DFT results

compound & symmetry & functional & calculated least direct gap [eV] \\
\hline
FeMg₆O₈ & Fm3̄m & DFT-HSE06 & 1.55 \\